Calculated properties

Crystal	Symmetry	Method	Result
tetragonal Hf2ZrInB	P4/mmm, No. 123	r²SCAN	absorptive part ε_2 of the interband dielectric function averaged from 800 to 2500 nm 4.9
orthorhombic Mo2Ir5Pd	Amm2, No. 38	r²SCAN	interband ε_2 at 0.5 eV 133; interband ε_2 at 0.75 eV 72; interband ε_2 at 1 eV 51; interband ε_2 at 1.25 eV 42; interband ε_2 at 1.5 eV 43; interband ε_2 at 2 eV 43
NbFeNiAl	F-43m	r²SCAN	interband ε_2 at 3 eV 28; interband ε_2 at 5 eV 9.4
orthorhombic NaYSiO4 (sodium yttrium orthosilicate)	Pnma, No. 62	r²SCAN	shear modulus 53.6 GPa; elastic modulus 137 GPa; Poisson's ratio ν 0.28; ρ 3.70 g/cm^3; incompressibility K 104 GPa; universal anisotropy factor A_U 0.02
orthorhombic Ca2Ni3	Cmce, No. 64	r²SCAN	worst-axis resistivity scaling figure of merit ρ_0 × λ 40.1 ×10⁻¹⁶ Ω m²
orthorhombic Pd6CuZn2	Fmmm, No. 69	r²SCAN	abs(C_Q) for Zn 2.30 MHz; highest-frequency Zn NQR line 0.682 MHz
orthorhombic Ba2SrAg	P2_12_12_1, No. 19	r²SCAN	enthalpy of formation -0.1 eV/atom
ScRu2Sn	P4/mmm	r²SCAN	C11 298 GPa; C12 140 GPa; C13 116 GPa; C33 313 GPa; C44 84.9 GPa; C66 101 GPa
SrBi4Fe4TiO15	Cm	r²SCAN+U	titanium 3d occupation number per atom 2.0; barycentre of the filled part of the Ti 3d band referenced to the valence band edge E_v -3.11 eV; oxygen 2p occupation number per atom 5.1; barycentre of the filled part of the O 2p band referenced to the valence band edge E_v -2.46 eV
hexagonal Sc2Se	P6_3/mmc, No. 194	r²SCAN	λ at the reflectance dip 460 nm; reflectivity at the dip 27 %
orthorhombic Sc6Co2Rh	Immm, No. 71	r²SCAN	mean atomic volume 19 Å3/atom
rhombohedral ScNb2Fe9	R-3m, No. 166	r²SCAN	electronic DOS at the Fermi energy 0.56 per eV per atom